We ran r2SCAN+U on Sr12Zn2Co6O25 (space group C2/m) and found that its magnetization M is 0.00 μB per atom.
We ran r2SCAN+SOC on Mg2Co3Ge (space group P63/mmc) and found that its orbital magnetic moment of cobalt with spins along c is 0.089 μ_B and its Co orbital moment for magnetization along the a axis is 0.066 μ_B.
When Cu2PdAsSe4 (space group I-4) is calculated with r2SCAN, the orbital-resolved DOS at EF for Cu 3d (eV⁻¹ per Cu atom) is 0.36, the orbital-resolved DOS at EF for Pd 4d (eV⁻¹ per Pd atom) is 1.02, the orbital-resolved DOS at EF for As 4s (eV⁻¹ per As atom) is 0.090, the orbital-resolved DOS at EF for As 4p (eV⁻¹ per As atom) is 0.13 and the orbital-resolved DOS at EF for Se 4p (eV⁻¹ per Se atom) is 0.63.
When C15HF11N2O2 (space group Cmc21) is calculated with r2SCAN+rVV10, the volume per atom is 11.6 A^3/atom.
We ran r2SCAN on Ca3Ag8 (space group C2/m) and found that its ΔEf is -0.19 eV/atom.
When C4H10CaN2O10 (space group C2/c) is calculated with r2SCAN+rVV10, the m*_DOS (electrons) is 6.7 m₀, the effective conduction band density of states (300 K) is 4.4e+20 per cm³, the splitting between the lowest and second-lowest conduction bands is 0.01 eV, the hole effective mass is 13 m₀, the hole density-of-states effective mass is 12 m₀ and the effective density of states for holes at room temperature is 1.1e+21 per cm³.
When Nb2VSn (space group Ama2) is calculated with r2SCAN, the V spin moment magnitude (with SOC) is 1.33 μ_B.
We ran r2SCAN+U shifted to the HSE06 gap on BiMnO4 (space group P2/c) and found that its calculated E_onset − Eg is 0.09 eV, its lowest photon energy with direct absorption coefficient α_dir ≥ 10 μm⁻¹ is 1.79 eV, its 589 nm absorption coefficient due to k-conserving transitions is 17 per μm and its ideal solar conversion efficiency of a 0.5 micron thick PV cell without phonon-assisted absorption is 28.8 %.
We ran r2SCAN shifted to the HSE06 gap on NaBaP3O6N3H3 (space group C2/m) and found that its long-wavelength index of refraction is 1.66, its high-frequency dielectric constant ε∞ is 2.75, its index of refraction n for 589 nm light is 1.67, its Δn(λ → ∞) is 0.034, its optical birefringence at 589 nm is 0.035 and its Abbe number Vd is 69.
We ran r2SCAN on YbPdAl (space group Pnma) (remark: metallic, and in good metals electrons carry most of the heat) and found that its K/G is 2.73, its longitudinal speed of sound is 3.89 km/s, its shear wave velocity is 1.93 km/s, its average acoustic velocity is 2.17 km/s, its characteristic Debye temperature Θ is 239 K and its minimum lattice thermal conductivity is 0.59 W/mK.
We ran r2SCAN on BaCm(PO4)2 (space group C2/c) and found that its ħω_p is 0.72 eV, its vF,rms is 0.78 ×10⁵ m/s, its λ × ρ0 is 81.9 ×10⁻¹⁶ Ω m², its plasma frequency along the direction where it is lowest is 0.41 eV, its ħω_p (max) is 0.98 eV and its ρλ product along the best axis is 50.2 ×10⁻¹⁶ Ω m².
We ran r2SCAN on TmWO4Cl (space group P-1) and found that its m*_DOS (electrons) is 1.7 m₀, its effective conduction band density of states (300 K) is 5.6e+19 per cm³, its splitting between the lowest and second-lowest conduction bands is 0.32 eV, its hole effective mass is 1.9 m₀, its hole density-of-states effective mass is 4.8 m₀ and its effective density of states for holes at room temperature is 2.6e+20 per cm³.
We ran r2SCAN on Y5GaS4 (space group I4/m) and found that its width of the energy range where the principal components of Re ε differ in sign is 0.00 eV and its interband ε2 averaged over 800–2500 nm is 14.
When LaCoGa4 (space group Pmma) is calculated with r2SCAN, the unsigned quadrupole coupling constant (QCC) of Co is 16.2 MHz and the highest ν_NQR(Co) is 3.47 MHz.
We ran r2SCAN on RhPd2Pt6 (space group C2/m) and found that its mean atomic spin moment of rhodium including its induced spin density is 1.24 μ_B and its mean atomic spin moment of palladium including its induced spin density is 0.44 μ_B.
When SiPF (space group P3m1) is calculated with r2SCAN+rVV10, the calculated minimum direct band gap is 3.16 eV.
When Sr2CaAu4Zn3 (space group P-4m2) is calculated with r2SCAN, the ΔEf is -0.58 eV/atom.
We ran r2SCAN+U+rVV10 on Sr2CrO3Br (space group P4/nmm) and found that its spacing between the uppermost valence band and the next one of like spin is 0.00 eV.
We ran r2SCAN on Sc2FeGeC (space group P4/mmm) and found that its volume-specific absorption cross-section σ_abs/V of a small sphere in H₂O (400–700 nm) is 14 μm²/μm³ and its volume-specific absorption cross-section σ_abs/V of a small sphere in H₂O (700–1350 nm) is 6.5 μm²/μm³.
We ran r2SCAN on CaHf2Pt2 (space group I4/mmm) and found that its ħω_p is 2.90 eV, its vF,rms is 4.43 ×10⁵ m/s, its λ × ρ0 is 27.6 ×10⁻¹⁶ Ω m², its plasma frequency along the direction where it is lowest is 2.64 eV, its ħω_p (max) is 3.36 eV and its ρλ product along the best axis is 20.2 ×10⁻¹⁶ Ω m².
We ran r2SCAN on PbCeV2O8 (space group I-4m2) and found that its pressure derivative of the band gap is -7.3 meV/GPa, its calculated change in band gap per unit volumetric strain is 0.79 eV, its calculated direct band gap deformation potential ∂Eg,dir/∂ln V is 0.90 eV and its modulus of hydrostatic compression is 108 GPa.
We ran r2SCAN on Pt6AgZn (space group P4/mmm) and found that its spectral reflectance R(λ) at 450 nm is 66 %, its spectral reflectance R(λ) at 550 nm is 68 %, its spectral reflectance R(λ) at 633 nm is 72 % and its spectral reflectance R(λ) at 650 nm is 72 %.
We ran r2SCAN on Ca2Au5Ga2 (space group P4/mmm) and found that its EFG Vzz (Ga) is 0.85 ×10²¹ V/m², its EFG asymmetry (Ga) is 0.00, its unsigned quadrupole coupling constant (QCC) of Ga is 3.52 MHz and its highest ν_NQR(Ga) is 1.76 MHz.
When Ba2IrAl2 (space group R-3m) is calculated with r2SCAN, the ΔEf is -0.52 eV/atom.